Compound  Functional  Nearest-neighbour Ru_ads–Si_surf distance [angstrom]  Shortest bond from adsorbate Ru to surface Ru [angstrom]  Longest ruthenium-carbon bond length in the adsorbate [angstrom]  Longest intra-adsorbate C-C bond length [angstrom]
RuCp adsorbed on Ru/Si-terminated CsCl-type RuSi(110)  rev-vdW-DF2  2.38  2.49  2.28  1.44